First-principles data

thermal ALD of Mo on Mo(110) from MoH2(EtCp)2, then O2, doses: 10 Pa for 2 s then 100 Pa for 10 s, with 5 s purges by a mean-field microkinetic model on RPBE//rev-vdW-DF2 (worse than guessing on published processes) (remark: this model missed its lab check; the precursor already loosens a ligand as it lands; the model has no sink for the precursor's carbon, so any that stays limits growth; saturation is unsure, as dense layers rebuild the surface; self-limited growth; the precursor alone deposits more if its residues can form a compound) => net areal density of Mo atoms added per cycle at 300 °C 9.4 atoms/nm², net areal density of Mo atoms added per cycle at 400 °C 3.2 atoms/nm²
Al(CH3CH(CH2)CH3)2(CH3CH(CH3)O) adsorbed on Al-terminated Al3Ti(110) by rev-vdW-DF2 (remark: this method missed its lab check; some starts fell apart, so it may be short-lived) => adsorption energy E_ads (negative = bound) -1.99 eV, ΔE_form (ref. Al(s), CH4(g), H2O(g), H2(g)) 4.47 eV